First-principles data

a-InGaZnO₄ functionalized with OH at 6.9 groups/nm², surface O atom (bonded to Ga, Zn and In, and to Zn of the adsorbate; 2.1 Å below the adsorbate-free surface's top heavy atom) beside the adsorbed product of the step O-ZnEt* + H2O → O-Zn(OH)* + C2H6 (earlier: ZnEt2 binds at O-H and loses Et as C2H6), θ = 0.86 nm⁻² | r²SCAN on r²SCAN+rVV10 geometries (remark: one small patch, and a learned potential made the glass; the surface is metastable, as it has a lower form; the product may have lower forms) | ground-state Bader charge of O: -1.30 e | final-state partial charge on O from Bader analysis, including the charge of the core hole: -0.81 e
α-quartz SiO₂, defect pair of Ge at the Si position and a Si-site vacancy, net charge 0 e | r²SCAN | Bader charge on a single O atom at 3.1 Å from the defect centre: -1.47 e | Bader charge on a single O atom at 3.3 Å from the defect centre: -1.63 e | Bader charge on a single O atom at 3.6 Å from the defect centre: -1.62 e | Bader charge on a single Si atom at 3.7 Å from the defect centre: 3.24 e | Bader charge on a single O atom at 3.7 Å from the defect centre: -1.63 e | Bader charge on a single Si atom at 3.8 Å from the defect centre: 3.24 e
ordered Hf₀.₅Zr₀.₅O₂ in #7, La at the Zr position, polar orthorhombic phase, alternating Hf/Zr (001) layers, charge state -1 | r²SCAN | Bader charge on a single O atom at 4.6 Å from the defect centre: -1.33 e
hydroxylated monoclinic HfO2(-111), with 2.3 terminal OH and 2.3 bridging OH per nm², O atom (bonded to H and O; donating an H bond to O) of intact adsorbed H2O2, coverage 0.76 per nm² | r²SCAN on r²SCAN+rVV10 geometries | ground-state Bader charge of O: -0.63 e
α-Al₂O₃ in #167, defect pair of Cl at the O position and an O-site vacancy, net charge +1 e | r²SCAN | Bader charge on a single O atom at 3.6 Å from the defect centre: -1.67 e | Bader charge on a single O atom at 4.0 Å from the defect centre: -1.66 e | Bader charge on a single O atom at 4.1 Å from the defect centre: -1.67 e
beta-Ga2O3 in C2/m, Nb on Ga's site, charge +2, on the Ga site with 6 O at 1.94 to 2.07 Å, atom: O with 1 Nb at 1.90 Å and 2 Ga at 1.91 to 2.09 Å, 1.9 Å from the defect | r²SCAN | ground-state Bader charge of O: -1.22 e | defect-induced change in the Bader charge on oxygen: 0.08 e
monoclinic ZrO2 in P21/c, Pb on Zr's site, charge 0, atom: O with 1 Pb at 2.17 Å and 3 Zr at 2.18 to 2.27 Å, 2.2 Å from the defect | r²SCAN | ground-state Bader charge of O: -1.27 e | defect-induced change in the Bader charge on oxygen: 0.09 e
W in #229, Oᵢ migration, at the highest-energy saddle point for 3D diffusion, O coordinated by 5 W | r²SCAN | net Bader charge of oxygen: -1.30 e | volume of the O atom's Bader basin: 7.7 Å³